Simulation summary

Task: estimate the MACE-MPA-0 (machine-learned potential) result for Pb6SeS5 (space group P-62m, #189) (remark: doubtful: the cell and its end members may not have kept one structure).
Answer: enthalpy of mixing ΔH_mix from the P63/mmc end members PbS and PbSe -0.454 meV per atom